- Ni4Pd5 (I4/mmm): DFT (r2SCAN) largest atomic magnetic moment 0.99 Bohr magnetons, μ_0M_s 0.49 T, absolute value of the spin polarization at E_F 80 %, lowest energy among non-FM spin configurations, referenced to FM 62 meV per magnetic atom
- Ta2Bi2O (P21): r²SCAN+rVV10 (remark: the magnetic order is undecided) largest atomic magnetic moment 0.14 Bohr magnetons, μ_0M_s 0.00 T, absolute value of the spin polarization at E_F 3 %, lowest energy among non-FM spin configurations, referenced to FM 0.0 meV per magnetic atom
- tetragonal Sr4S3 (P4/mmm, tetragonal): DFT (r2SCAN) (remark: the magnetic order is undecided) largest atomic magnetic moment 0.04 Bohr magnetons, μ_0M_s 0.01 T, absolute value of the spin polarization at E_F 13 %
- triclinic Bi2IrO5(O2) (P1, triclinic): r²SCAN+rVV10 largest atomic magnetic moment 0.54 Bohr magnetons, μ_0M_s 0.00 T, absolute value of the spin polarization at E_F 9 %, lowest energy among non-FM spin configurations, referenced to FM -22 meV per magnetic atom
- CaMn2GeN4 (Cmcm): DFT (r2SCAN) largest atomic magnetic moment 3.14 Bohr magnetons, μ_0M_s 0.00 T, lowest energy among non-FM spin configurations, referenced to FM -85 meV per magnetic atom
- hexagonal Cu2CoScO5 (P63mc, hexagonal): r²SCAN+U (remark: the magnetic order is undecided) largest atomic magnetic moment 2.15 Bohr magnetons, μ_0M_s 0.00 T, absolute value of the spin polarization at E_F 0.00 %
- tetragonal Fe2PtH (I4mm, tetragonal): DFT (r2SCAN) largest atomic magnetic moment 2.83 Bohr magnetons, μ_0M_s 0.00 T, absolute value of the spin polarization at E_F 0.00 %, lowest energy among non-FM spin configurations, referenced to FM -17 meV per magnetic atom
- monoclinic Ni2Rh2O5 (C2/m, monoclinic): r²SCAN+U largest atomic magnetic moment 1.67 Bohr magnetons, μ_0M_s 0.00 T, absolute value of the spin polarization at E_F 0.00 %, lowest energy among non-FM spin configurations, referenced to FM -41 meV per magnetic atom
- NbMoMn3P5 (P63mc): r²SCAN+rVV10 largest atomic magnetic moment 2.81 Bohr magnetons, μ_0M_s 0.00 T, absolute value of the spin polarization at E_F 0.00 %, lowest energy among non-FM spin configurations, referenced to FM -44 meV per magnetic atom
- tetragonal Cr4Co4Ga3 (I4/mmm, tetragonal): DFT (r2SCAN) largest atomic magnetic moment 2.29 Bohr magnetons, μ_0M_s 0.00 T, absolute value of the spin polarization at E_F 0.00 %
- Cu2PdGeO5 (P2/m): DFT (r2SCAN) largest atomic magnetic moment 0.61 Bohr magnetons, lowest energy among non-FM spin configurations, referenced to FM -34 meV per magnetic atom
- rhombohedral LiLa2FeO6 (R-3, rhombohedral): r²SCAN+U largest atomic magnetic moment 2.65 Bohr magnetons, μ_0M_s 0.00 T, lowest energy among non-FM spin configurations, referenced to FM -9 meV per magnetic atom